At the MP2 (PySCF, basis: jun-cc-pV(Q+d)Z) level, the insertion of AlF into H3Si-F shows a ΔE of reaction of -119.64 kJ/mol.
At the r2SCAN level, a Σ9(221) grain boundary in Cu with O at interstitial site 1 shows a segregation energy per defect of -0.94 eV, an interfacial energy of the grain boundary of 0.0800 J m⁻², an excess volume Vex of 0.449 Å and a specific resistance AR of 0.825 fΩ m².
According to HSE06 (our DFT code, on a learned potential's structure, mesh ang: 24), the Ir Σ5(210) grain boundary with S at interstitial site 1 has a segregation energy per defect of -2.11 eV and an interfacial energy of the grain boundary of -0.18 J m⁻².
At the r2SCAN (VASP, relaxed, k points: 4) level, a-Ni0.50Si0.50/Si (contact sample 1, dopant: B_Si, plane 3, site 1, NN: 4 Si) shows a segregation energy relative to the bulk of -0.43 eV, an electron barrier height shift of 0.427 eV and a V_doped − V_undoped of -10.4 Å3.
At the r2SCAN (VASP, free layers: 2, k points: 12, layers: 4) level, a -2%-strained rhenium (0001) surface with adsorbed O atoms shows an O chemisorption energy at 1/4 ML of -3.56 eV and a differential O adsorption energy from 1/4 to 1/2 ML of -3.44 eV.
According to HSE06 (VASP, unrelaxed), substitutional S on Si site 4 (4 Si neighbours) in plane 5 of the a-Ti0.50(Si,Ge)0.50/Si0.5Ge0.5 interface (wide sample 5) has a segregation energy relative to the bulk of -0.61 eV and an electron barrier height shift of -0.731 eV.
At the r2SCAN (our DFT code, on VASP's structure, force limit: 0.01, spin orbit: False) level, tin replacing silicon at site 1 (surrounded by 1 Ge and 3 Si) in atomic layer 3 of sample 13 of an amorphous Ti0.50(Si,Ge)0.50 contact on Si0.5Ge0.5 shows a segregation energy relative to the bulk of 0.05 eV and an electron barrier height shift of 0.059 eV.
According to HSE06 (our DFT code, free layers: 2, k points: 12, layers: 4), atomic oxygen on the Al(111) surface has an O chemisorption energy at 1/4 ML of -4.41 eV and an adsorbate-induced work function change at 1/4 ML of -0.10 eV.